Relaxed structures from a DFT study of these cases:
- a Ga vacancy with added 2 H near the interface of amorphous Al2O3 on amorphous InGaZnO4
- a Ga vacancy near the interface of amorphous Al2O3 on amorphous InGaZnO4

They can include metastable forms and reference structures, such as a clean host or a free molecule. Learned potentials proposed many of the starting structures, and made any amorphous part.

A periodic cell (Al52Ga19H2In20O158Zn20, charge +5), relaxed in HSE06:
271
Lattice="11 0 0 0 11 0 0 0 25.6374" pbc="T T T"
O 7.533 9.57 0.206
O 0.308 9.91 0.222
Ga 8.297 3.72 0.261
In 2.528 3.856 0.508
O 5.656 7.243 0.619
Zn 7.014 0.389 0.681
Zn 3.573 0.538 0.738
Ga 5.687 5.336 0.913
In 9.401 9.129 0.872
O 5.859 3.316 1.141
O 9.033 5.223 1.114
In 3.579 7.571 1.089
O 1.4 7.712 1.146
In 10.992 6.099 1.182
O 3.829 5.339 1.347
O 9.035 2.558 1.556
Zn 10.942 2.832 1.601
O 0.422 0.915 1.748
O 3.081 2.169 1.738
Zn 1.463 9.636 1.844
O 3.362 9.886 1.808
O 0.958 4.346 2.182
O 9.439 7.562 2.333
O 6.242 0.661 2.456
O 8.87 10.44 2.473
Zn 8.143 6.048 2.603
Ga 5.93 2.437 2.706
O 6.231 5.626 2.776
Ga 10.415 0.185 3.072
O 4.097 7.602 3.136
Zn 4.271 4.769 3.197
Zn 8.885 2.813 3.42
Ga 2.936 1.972 3.537
O 0.382 9.588 3.527
O 0.729 6.603 3.588
Ga 10.443 7.903 3.793
In 4.053 9.719 3.797
O 4.568 2.907 3.92
O 7.105 3.14 3.96
Ga 0.973 4.771 4.029
In 7.359 10.688 3.958
Zn 2.533 7.08 4.107
O 9.952 4.244 4.264
In 5.884 7.134 4.294
O 5.971 9.212 4.327
O 9.93 1.296 4.443
O 3.013 0.392 4.485
O 1.686 2.894 4.532
O 2.924 5.222 4.473
O 7.957 6.728 4.775
O 2.898 8.585 5.331
Zn 10.959 2.831 5.399
Zn 1.104 9.264 5.391
O 6.481 0.908 5.508
Ga 6.151 2.715 5.525
O 10.489 8.002 5.616
O 8.552 9.979 5.553
In 8.676 4.984 5.709
O 0.791 4.788 6.053
In 2.783 3.99 6.215
O 5.242 6.615 6.193
In 9.777 0.376 6.446
Zn 2.687 0.531 6.424
In 8.501 8.095 6.472
O 7.482 3.599 6.583
O 4.803 3.335 6.706
Zn 0.234 6.448 6.819
O 0.769 10.592 6.754
O 10.178 2.355 7.042
In 3.528 7.483 7.091
In 6.427 10.786 7.226
O 9.274 6.21 7.317
O 4.262 10.667 7.319
Zn 5.501 5.117 7.439
O 2.484 2.223 7.459
O 1.466 7.7 7.551
O 3.335 5.43 7.705
O 6.986 8.827 7.699
O 8.39 0.502 8.031
Ga 0.828 9.289 8.164
Ga 4.218 2.201 8.327
In 7.929 2.61 8.411
O 6.021 1.613 8.479
In 0.302 2.83 8.682
O 10.056 9.165 8.696
O 6.993 4.699 8.838
O 4.148 8.219 8.969
Ga 3.92 10.135 9.058
Zn 9.007 5.491 9.176
O 2.07 9.846 9.326
Ga 3.075 4.947 9.444
O 9.413 3.587 9.535
O 5.355 5.995 9.485
In 6.225 8.056 9.492
O 1.36 4.242 9.594
O 0.041 1.052 9.661
O 3.733 0.944 9.763
O 4.085 3.426 9.764
In 9.344 10.983 9.876
O 6.287 5.097 10.007
O 8.037 7.223 10.1
Ga 9.709 8.033 10.133
O 5.601 10.067 10.119
O 10.511 6.446 10.239
Zn 1.729 0.432 10.257
Zn 6.167 0.936 10.338
O 8.002 1.421 10.604
O 2.736 5.991 10.947
Zn 3.556 7.679 10.873
Ga 3.67 2.33 11.258
O 9.677 9.459 11.318
In 0.752 5.282 11.364
O 5.568 7.517 11.649
In 9.077 2.814 11.713
O 2.156 1.442 11.776
H 3.367 4.712 11.829
Zn 7.691 6.38 11.849
O 3.089 9.304 11.83
Zn 4.763 10.276 11.958
O 5.132 1.299 12.173
O 10.851 3.658 12.262
O 3.374 3.874 12.347
O 8.092 4.619 12.374
O 5.614 8.597 12.604
O 10.113 1.145 12.857
Ga 0.911 1.433 13.067
Ga 9.733 9.03 13.096
O 8.283 7.8 13.204
Ga 2.062 9.373 13.283
O 0.498 8.341 13.357
O 0.663 5.651 13.519
Ga 5.986 2.029 13.676
O 7.81 2.24 13.722
O 5.875 3.84 13.982
Al 0.034 4.087 14.04
Al 7.729 4.159 14.039
Zn 4.017 4.332 14.038
Ga 6.747 8.352 14.035
O 1.482 10.92 14.021
O 1.102 2.711 14.314
O 6.773 10.218 14.402
H 7.767 10.272 14.455
Al 0.599 7.02 14.56
O 9.4 10.003 14.613
In 9.364 1.207 14.837
O 9.421 3.924 14.842
O 3.076 9.163 14.898
O 7.424 5.706 15.009
O 4.132 5.866 15.29
O 5.378 1.487 15.393
O 5.692 7.698 15.418
O 1.994 6.858 15.578
O 10.198 7.309 15.557
Al 3.668 7.621 15.583
O 3.177 3.566 15.746
Al 2.029 10.502 15.714
Al 5.83 5.806 15.882
Al 6.29 0.078 15.97
Al 8.655 6.549 16.038
Al 1.376 2.6 16.085
O 0.69 4.384 16.061
Al 2.367 5.169 16.129
Al 9.845 9.044 16.099
O 7.963 0.45 16.34
O 2.31 1.125 16.291
O 8.177 8.302 16.333
O 0.489 9.732 16.343
O 10.567 2.004 16.411
Al 4.655 2.825 16.447
Al 9.817 3.678 16.694
O 5.769 4.195 16.754
O 5.521 9.801 16.869
Al 6.553 8.281 17.047
O 8.943 5.241 17.188
O 8.101 2.93 17.276
O 6.666 6.443 17.426
O 3.898 7.747 17.383
O 2.739 10.205 17.55
Al 7.294 4.445 17.655
Al 7.979 1.303 17.889
O 4.317 2.03 17.936
O 2.512 5.327 17.862
Al 4.187 9.394 17.949
O 1.57 2.692 18.039
Al 2.652 1.154 18.147
Al 0.969 9.669 18.07
O 10.358 3.599 18.503
Al 2.705 6.95 18.473
O 10.176 9.185 18.514
O 6.505 0.623 18.602
O 1.374 8.055 18.591
Al 10.948 1.892 18.729
Al 1.166 4.396 18.693
O 0.945 0.296 18.808
O 9.4 0.929 18.824
O 6.782 8.557 18.779
O 0.139 5.841 18.887
Al 7.235 6.834 19.232
Al 9.487 5.13 19.255
Al 10.702 7.522 19.31
O 7.5 4.829 19.362
O 8.97 6.912 19.368
Al 5.144 1.58 19.484
O 4.567 9.399 19.677
Al 9.501 10.378 19.673
O 3.391 0.916 19.844
Al 6.404 10.02 19.856
O 3.475 6.796 20.023
O 1.904 4.322 20.371
O 5.959 6.444 20.397
O 0.527 1.976 20.467
O 6.008 2.867 20.458
O 8.02 10.272 20.529
Al 1.016 0.249 20.744
Al 6.162 4.674 20.826
Al 4.875 7.817 20.818
O 5.606 0.419 20.872
O 2.105 9.822 20.854
O 9.827 4.745 20.95
O 0.146 7.526 21.02
Al 3.784 10.538 20.978
Al 2.976 5.53 21.14
O 10.494 10.407 21.074
Al 1.341 3.069 21.512
O 6.24 8.858 21.468
O 4.398 4.614 21.681
Al 6.618 1.724 21.83
Al 0.089 5.831 21.845
Al 1.693 8.231 21.794
O 3.63 8.322 22.04
O 8.283 2.395 22.234
O 1.847 6.345 22.211
Al 7.629 9.691 22.161
O 7.222 4.907 22.298
Al 8.904 4.245 22.394
O 2.71 2.498 22.527
O 1.021 0.514 22.556
O 0.476 4.04 22.659
O 3.903 0.009 22.762
Al 4.155 3.406 22.95
Al 10.643 10.274 22.875
O 7.022 0.172 23.026
O 9.096 9.124 22.988
O 5.604 2.415 23.146
O 9.776 5.966 23.078
Al 2.492 0.891 23.334
O 0.803 8.902 23.282
O 5.065 6.522 23.586
Al 6.62 5.841 23.677
Al 9.3 7.496 23.739
Al 4.157 7.974 23.66
Al 8.714 1.737 23.835
Al 5.375 10.906 23.76
O 10.009 0.548 24.195
O 9.349 3.55 24.199
O 7.601 7.247 24.207
O 5.353 9.199 24.245
Al 0.121 3.939 24.341
O 4.063 3.51 24.72
O 2.854 8.093 24.811
O 2.194 0.544 24.996
Al 5.696 2.646 25.031
Al 1.059 8.394 25.005
O 7.499 2.023 25.128
O 6.738 4.698 25.062
O 1.016 5.132 25.248
O 10.305 7.657 25.196
Al 6.541 8.297 25.181
O 5.21 0.84 25.282
O 0.625 2.57 25.346
Al 0.475 0.734 25.491

A periodic cell (Al52Ga19H2In20O158Zn20, charge +3, net moment 2 μB), relaxed in HSE06:
271
Lattice="11 0 0 0 11 0 0 0 25.6374" pbc="T T T"
O 7.557 9.487 0.218
O 0.24 9.917 0.231
Ga 8.287 3.727 0.293
In 2.565 3.932 0.513
O 5.665 7.197 0.608
Zn 6.897 0.244 0.682
Zn 3.535 0.543 0.681
Ga 5.676 5.314 1.035
In 9.382 9.086 1.02
O 8.979 5.284 1.077
In 10.934 6.134 1.097
In 3.557 7.502 1.065
O 1.379 7.716 1.11
O 5.837 3.236 1.182
O 3.827 5.378 1.316
O 9.049 2.64 1.618
Zn 10.948 2.888 1.61
O 0.384 0.964 1.738
O 3.076 2.181 1.705
O 3.276 9.918 1.739
Zn 1.416 9.633 1.822
O 0.901 4.468 2.143
O 5.803 0.308 2.358
O 9.601 7.522 2.459
O 8.766 10.561 2.496
Ga 5.725 2.12 2.568
O 6.362 5.578 2.828
Zn 8.43 5.767 2.914
O 4.267 7.715 3.044
Ga 10.333 0.299 3.063
Ga 2.793 1.984 3.487
Zn 8.782 2.844 3.496
O 0.35 9.717 3.481
In 4.168 9.88 3.612
O 1.002 6.708 3.676
O 7.079 2.098 3.863
O 4.545 2.678 3.929
Zn 4.923 4.701 3.874
Ga 1.289 4.873 3.92
Ga 10.667 7.952 3.889
In 7.319 10.926 4.101
Zn 2.836 7.098 4.172
In 6.034 7.359 4.181
O 1.58 3.017 4.342
O 9.302 4.499 4.268
O 5.988 9.401 4.41
O 2.861 0.439 4.512
O 10.057 1.416 4.505
O 3.164 5.183 4.536
O 7.902 6.878 4.943
O 2.899 8.78 5.093
Zn 1.439 10.002 5.097
Ga 5.745 2.453 5.451
O 6.182 4.258 5.464
Zn 0.023 2.971 5.579
O 8.561 10.096 5.606
O 10.54 8.141 5.675
O 0.756 4.906 5.838
O 6.449 0.876 5.953
In 8.267 5.019 5.953
O 5.147 6.953 6.047
In 2.665 4.073 6.326
In 9.773 0.494 6.48
In 8.586 8.185 6.52
Zn 0.285 6.591 6.637
Zn 2.806 0.885 6.65
O 4.196 2.559 6.701
O 0.756 10.66 6.796
In 3.72 8.113 6.937
O 9.691 2.615 7.03
Zn 5.596 5.353 7.044
O 1.513 2.474 7.104
O 4.115 10.293 7.152
O 9.405 6.287 7.339
O 1.685 7.679 7.536
In 6.49 10.659 7.565
O 3.707 5.27 7.692
O 7.302 4.546 7.83
O 7.102 8.704 7.908
Ga 0.869 9.239 8.018
O 8.457 0.444 8.145
Ga 4.434 2.379 8.539
In 8.043 2.594 8.505
O 6.134 1.817 8.727
In 0.18 2.944 8.676
O 10.16 9.056 8.722
Zn 8.657 5.513 8.986
O 4.231 8.266 9.048
Ga 3.928 10.227 8.99
O 3.315 1.024 9.068
O 2.02 9.713 9.445
Ga 3.806 5.319 9.478
O 0.007 1.106 9.6
O 9.421 3.776 9.624
O 5.694 10.34 9.672
O 5.504 6.053 9.797
In 6.265 8.165 9.843
O 1.512 3.94 9.945
In 9.403 10.935 9.947
O 4.177 3.547 9.961
Zn 1.711 0.502 10.136
O 8.097 7.056 10.134
Ga 9.729 7.979 10.137
H 6.069 5.416 10.239
Zn 2.871 8.205 10.478
Zn 6.217 1.025 10.572
O 8.106 1.452 10.605
O 2.711 6.278 10.686
O 10.46 6.585 10.998
Ga 2.757 3.081 11.101
O 9.655 9.425 11.339
In 0.767 5.154 11.526
H 3.006 5.798 11.523
O 2.167 1.487 11.711
In 9.116 2.717 11.838
O 6.138 8.608 11.938
Zn 8.657 6.284 12.023
O 3.272 9.359 11.95
O 5.251 1.095 12.21
O 10.898 3.493 12.382
O 2.873 4.417 12.362
O 8.136 4.521 12.397
Zn 5.041 10.162 12.407
O 5.342 6.113 12.609
O 4.396 6.818 12.777
O 10.141 0.974 12.87
Ga 0.928 1.367 13.069
Ga 9.842 9.073 13.149
O 8.494 7.754 13.326
Ga 2.158 9.347 13.335
O 0.602 8.32 13.382
Ga 5.976 1.911 13.649
O 0.453 5.614 13.596
O 7.815 2.173 13.743
Ga 6.795 8.434 13.687
O 5.81 3.741 13.896
Zn 3.932 4.21 13.92
O 1.582 10.906 14.034
Al 7.709 4.053 14.05
O 6.339 10.174 14.11
Al 0.051 4.002 14.176
O 1.13 2.607 14.349
Al 0.616 6.998 14.594
O 9.576 9.931 14.724
In 9.319 1.029 14.851
O 9.412 3.792 14.89
O 3.153 9.128 14.937
O 7.476 5.585 15.004
O 5.769 7.634 15.232
O 4.16 5.77 15.33
O 5.352 1.427 15.373
O 2.065 6.795 15.51
Al 3.757 7.554 15.546
O 3.197 3.486 15.718
O 10.279 7.229 15.676
Al 2.092 10.45 15.739
Al 6.227 10.909 15.696
Al 5.869 5.745 15.812
O 0.74 4.318 16.037
Al 8.685 6.489 16.024
Al 1.406 2.536 16.108
Al 2.444 5.113 16.101
Al 9.918 8.96 16.206
O 7.843 0.339 16.26
O 2.344 1.067 16.328
Al 4.675 2.748 16.422
O 8.243 8.221 16.383
O 0.602 9.637 16.367
O 10.572 1.91 16.451
Al 9.745 3.548 16.713
O 5.794 4.117 16.698
O 5.543 9.729 16.796
Al 6.583 8.231 16.942
O 8.918 5.151 17.188
O 8.067 2.818 17.291
O 6.639 6.399 17.372
O 3.934 7.69 17.359
Al 7.276 4.359 17.634
O 2.807 10.162 17.601
Al 7.899 1.16 17.823
O 2.51 5.276 17.846
Al 4.265 9.331 17.927
O 4.332 2.008 17.953
O 1.574 2.641 18.037
Al 1.052 9.604 18.084
Al 2.68 1.111 18.162
Al 2.745 6.895 18.447
O 10.194 9.117 18.447
O 10.336 3.53 18.492
O 1.395 7.976 18.596
O 6.48 0.529 18.656
O 9.364 0.818 18.739
Al 10.918 1.809 18.654
Al 1.151 4.342 18.662
O 6.735 8.51 18.721
O 0.945 0.237 18.793
O 0.113 5.775 18.86
Al 9.455 5.078 19.222
Al 7.205 6.796 19.168
O 7.47 4.777 19.335
O 8.948 6.868 19.321
Al 10.697 7.455 19.271
Al 5.144 1.528 19.498
Al 9.492 10.297 19.627
O 4.563 9.352 19.678
Al 6.394 9.972 19.837
O 3.384 0.882 19.864
O 3.483 6.741 20.014
O 0.488 1.929 20.421
O 1.877 4.278 20.353
O 5.962 6.403 20.376
O 6.007 2.822 20.462
O 8.02 10.183 20.504
Al 0.994 0.21 20.711
Al 6.157 4.637 20.819
Al 4.873 7.768 20.815
O 2.081 9.777 20.828
O 5.592 0.37 20.9
O 9.781 4.729 20.935
O 0.122 7.49 20.989
O 10.477 10.355 21.038
Al 3.769 10.48 20.976
Al 2.956 5.48 21.122
Al 1.298 3.018 21.481
O 6.229 8.808 21.464
O 4.38 4.567 21.665
Al 6.614 1.688 21.831
Al 0.06 5.801 21.82
Al 1.668 8.196 21.777
O 3.615 8.302 22.023
Al 7.614 9.649 22.147
O 8.273 2.365 22.244
O 1.823 6.309 22.18
O 7.196 4.867 22.312
Al 8.886 4.219 22.398
O 0.996 0.487 22.513
O 2.681 2.467 22.503
O 0.427 3.99 22.629
O 3.867 10.968 22.762
Al 4.138 3.358 22.936
Al 10.614 10.254 22.853
O 7.017 0.134 23.016
O 9.079 9.092 22.977
O 5.601 2.386 23.138
O 9.777 5.952 23.076
Al 2.455 0.864 23.313
O 0.778 8.883 23.266
O 5.041 6.502 23.546
Al 4.149 7.963 23.649
Al 6.575 5.782 23.706
Al 9.275 7.474 23.748
Al 5.361 10.881 23.733
Al 8.694 1.726 23.859
O 9.998 0.542 24.164
O 9.319 3.546 24.204
O 7.582 7.184 24.191
O 5.369 9.172 24.237
Al 0.104 3.923 24.326
O 4.045 3.466 24.701
O 2.84 8.103 24.788
O 2.132 0.524 24.967
Al 5.708 2.655 25.031
Al 1.037 8.415 25.002
O 6.667 4.622 25.091
O 5.19 0.825 25.241
O 7.496 1.978 25.172
O 1.01 5.129 25.201
O 10.27 7.669 25.205
Al 6.546 8.239 25.18
O 0.585 2.57 25.343
Al 0.426 0.743 25.494

A periodic cell (Al52Ga19H2In20O158Zn20, charge +3, net moment 2 μB), relaxed in HSE06:
271
Lattice="11 0 0 0 11 0 0 0 25.6374" pbc="T T T"
O 7.561 9.48 0.224
O 0.236 9.915 0.235
Ga 8.283 3.73 0.292
In 2.57 3.937 0.504
O 5.664 7.197 0.613
Zn 6.895 0.233 0.679
Zn 3.531 0.53 0.668
Ga 5.675 5.319 1.048
In 9.383 9.078 1.034
O 8.977 5.291 1.069
In 10.932 6.132 1.089
In 3.557 7.511 1.079
O 1.374 7.714 1.11
O 5.838 3.233 1.18
O 3.825 5.385 1.311
O 9.046 2.654 1.624
Zn 10.947 2.887 1.603
O 0.38 0.965 1.735
O 3.066 2.176 1.676
O 3.287 9.885 1.71
Zn 1.42 9.634 1.82
O 0.896 4.47 2.142
O 5.801 0.284 2.365
O 9.598 7.513 2.483
O 8.767 10.563 2.497
Ga 5.744 2.103 2.556
O 6.372 5.582 2.848
Zn 8.426 5.764 2.906
Ga 10.332 0.305 3.067
O 4.287 7.714 3.067
Ga 2.806 1.978 3.459
Zn 8.781 2.858 3.504
O 0.349 9.719 3.473
In 4.191 9.885 3.586
O 1.037 6.723 3.674
O 7.088 2.085 3.849
O 4.56 2.674 3.899
Zn 4.968 4.679 3.904
Ga 1.312 4.889 3.902
Ga 10.688 7.95 3.894
In 7.338 10.903 4.117
Zn 2.863 7.101 4.216
O 1.61 3.021 4.338
O 9.29 4.521 4.28
In 6.008 7.347 4.264
O 2.858 0.419 4.446
O 10.073 1.441 4.498
O 3.191 5.176 4.517
O 5.982 9.396 4.464
O 7.861 6.892 5.042
O 2.912 8.803 5.1
Zn 1.446 10.022 5.077
Ga 5.751 2.418 5.444
O 6.187 4.229 5.522
Zn 0.01 3.002 5.568
O 8.642 10.093 5.583
O 10.58 8.131 5.681
O 0.796 4.913 5.824
O 6.541 0.878 5.95
In 8.284 5.027 5.99
O 5.026 6.876 6.109
In 2.687 3.966 6.219
In 9.785 0.53 6.486
O 4.167 2.4 6.584
Zn 0.334 6.593 6.643
In 8.634 8.214 6.557
Zn 2.796 0.872 6.665
O 0.779 10.667 6.793
In 3.749 8.23 6.949
O 9.681 2.65 7.027
O 1.471 2.463 7.084
Zn 5.616 5.343 7.133
O 4.137 10.35 7.16
O 9.465 6.306 7.356
O 1.733 7.683 7.571
In 6.489 10.723 7.597
O 3.844 4.642 7.844
O 7.364 4.59 7.883
O 7.11 8.757 7.906
Ga 0.891 9.25 8.022
O 8.467 0.471 8.154
Ga 4.387 2.584 8.478
In 8.059 2.627 8.518
O 6.094 1.946 8.674
In 0.222 2.982 8.683
O 10.177 9.07 8.715
O 3.312 1.145 9.04
Zn 8.768 5.537 9.014
Ga 3.94 10.343 9.004
O 4.254 8.373 9.053
O 5.492 6.09 9.446
O 2.042 9.778 9.437
O 10.989 1.154 9.623
O 9.485 3.793 9.638
Ga 3.806 5.213 9.57
H 6.168 5.452 9.693
O 5.707 10.438 9.678
In 6.274 8.209 9.819
O 1.617 3.962 9.955
In 9.387 10.97 9.965
Zn 1.712 0.574 10.104
O 8.103 7.079 10.138
Ga 9.743 7.999 10.137
O 4.297 3.514 10.178
Zn 6.145 1.187 10.533
Zn 2.909 8.254 10.462
O 8.076 1.508 10.585
O 2.803 6.318 10.712
O 10.483 6.564 10.936
Ga 2.805 3.066 11.19
O 9.664 9.444 11.334
In 0.794 5.149 11.54
H 3.063 5.89 11.576
O 2.174 1.469 11.733
In 9.145 2.719 11.83
O 6.089 8.593 11.916
Zn 8.695 6.294 12.028
O 3.284 9.336 11.981
O 5.845 5.764 12.064
O 5.236 1.125 12.208
O 10.947 3.463 12.375
O 2.819 4.439 12.428
O 8.228 4.522 12.429
Zn 5.045 10.191 12.381
O 4.953 6.308 12.637
O 10.127 0.966 12.864
Ga 0.916 1.36 13.072
Ga 9.83 9.101 13.153
O 8.479 7.782 13.302
Ga 2.148 9.341 13.344
O 0.584 8.321 13.379
Ga 5.969 1.935 13.646
O 0.368 5.622 13.59
O 7.807 2.174 13.738
Ga 6.762 8.43 13.662
O 5.822 3.767 13.898
Zn 3.949 4.266 13.936
O 1.566 10.899 14.041
Al 7.732 4.049 14.057
O 6.328 10.176 14.09
Al 0.048 3.992 14.178
O 1.107 2.586 14.368
Al 0.59 6.997 14.59
O 9.578 9.948 14.733
In 9.311 1.046 14.857
O 9.416 3.75 14.903
O 3.144 9.129 14.948
O 7.492 5.59 15.001
O 5.767 7.636 15.217
O 4.163 5.783 15.332
O 5.345 1.436 15.366
O 2.058 6.783 15.477
Al 3.748 7.557 15.547
O 3.194 3.494 15.721
O 10.272 7.237 15.69
Al 2.087 10.453 15.744
Al 6.217 10.913 15.677
Al 5.878 5.75 15.8
O 0.736 4.319 16.032
Al 8.677 6.5 16.046
Al 1.407 2.536 16.118
Al 2.433 5.114 16.101
Al 9.916 8.97 16.213
O 7.829 0.345 16.254
O 2.349 1.069 16.332
Al 4.67 2.752 16.422
O 8.241 8.237 16.387
O 0.601 9.639 16.374
O 10.575 1.903 16.484
Al 9.745 3.542 16.725
O 5.794 4.123 16.692
O 5.536 9.733 16.783
Al 6.58 8.242 16.936
O 8.916 5.146 17.189
O 8.064 2.814 17.299
O 6.647 6.409 17.358
O 3.927 7.692 17.358
Al 7.273 4.354 17.634
O 2.806 10.165 17.608
Al 7.89 1.154 17.823
O 2.5 5.284 17.845
Al 4.265 9.333 17.927
O 4.333 2.013 17.955
O 1.577 2.646 18.04
Al 1.053 9.605 18.089
Al 2.68 1.113 18.166
O 10.335 3.532 18.499
Al 2.743 6.898 18.452
O 10.193 9.119 18.45
Al 10.911 1.806 18.642
O 1.392 7.977 18.6
O 6.472 0.523 18.659
O 9.355 0.814 18.74
Al 1.147 4.343 18.668
O 6.722 8.513 18.717
O 0.942 0.239 18.793
O 0.108 5.777 18.865
Al 9.45 5.081 19.223
Al 7.199 6.8 19.163
O 7.463 4.781 19.333
O 8.942 6.871 19.315
Al 10.693 7.457 19.272
Al 5.141 1.528 19.501
Al 9.486 10.296 19.629
O 4.558 9.352 19.68
Al 6.388 9.971 19.84
O 3.383 0.884 19.866
O 3.48 6.74 20.018
O 0.482 1.93 20.416
O 1.875 4.279 20.355
O 5.958 6.405 20.374
O 6.006 2.823 20.463
O 8.015 10.177 20.505
Al 0.986 0.213 20.71
Al 6.154 4.639 20.818
Al 4.868 7.768 20.82
O 2.075 9.78 20.829
O 5.59 0.371 20.904
O 9.772 4.735 20.937
O 0.116 7.492 20.991
O 10.472 10.355 21.039
Al 3.764 10.48 20.977
Al 2.952 5.48 21.126
Al 1.293 3.015 21.48
O 6.224 8.808 21.467
O 4.378 4.566 21.665
Al 6.613 1.687 21.831
Al 0.054 5.803 21.821
Al 1.663 8.197 21.779
O 3.609 8.304 22.026
Al 7.611 9.646 22.149
O 8.27 2.365 22.244
O 1.817 6.31 22.182
O 7.191 4.867 22.314
Al 8.881 4.218 22.399
O 0.989 0.49 22.511
O 2.677 2.467 22.503
O 0.419 3.988 22.626
O 3.863 10.968 22.763
Al 4.137 3.354 22.933
Al 10.61 10.254 22.853
O 7.017 0.133 23.018
O 9.075 9.09 22.978
O 5.6 2.382 23.139
O 9.775 5.952 23.081
Al 2.45 0.864 23.31
O 0.774 8.884 23.268
O 5.038 6.503 23.542
Al 6.57 5.782 23.708
Al 4.145 7.963 23.653
Al 5.359 10.88 23.731
Al 9.271 7.473 23.752
Al 8.69 1.723 23.859
O 9.993 0.539 24.164
O 9.313 3.546 24.203
O 7.578 7.183 24.192
O 5.367 9.172 24.241
Al 0.1 3.919 24.322
O 4.047 3.466 24.696
O 2.837 8.1 24.792
O 2.124 0.517 24.962
Al 5.707 2.655 25.031
Al 1.036 8.416 25.004
O 6.664 4.625 25.096
O 5.191 0.822 25.243
O 7.496 1.975 25.174
O 1.009 5.123 25.197
O 10.266 7.669 25.21
Al 6.544 8.238 25.183
O 0.576 2.564 25.337
Al 0.419 0.74 25.492
